Calculated properties

Ru (No. 194), freestanding 0.7-nm-thick (10-10)-oriented thin film, 6-layer slab, Ru-terminated on both sides with an as-cut outer interlayer spacing of 0.78 Å, ordered N adlayer on the top surface at 8.7 atoms/nm² by PBEsol on rescaled r²SCAN geometries (remark: functionals differ widely on its moments) => maximum magnetic moment per atomic site 0.22 Bohr magnetons, lowest signed atom-resolved magnetic moment (positive along the largest moment) 0.00 Bohr magnetons, sum of local magnetic moments per 7-atom cell 0.31 Bohr magnetons